Calculated properties

Hf₈TiGe₁₅O₄₈ (space group P1), non-spin-polarized by r2SCAN => enthalpy of formation -2.48 eV per atom
Cr2GeC (space group R-3m) by r2SCAN => enthalpy of formation -0.02 eV per atom
strontium erbium iridium silicide (SrEr₃Ir₇Si₇) (space group P4/nmm) by r2SCAN => enthalpy of formation -1.12 eV per atom
BaCd₄Al₁₂Te₃Se₆S₁₂ (space group Fmm2) by r2SCAN => enthalpy of formation -1.07 eV per atom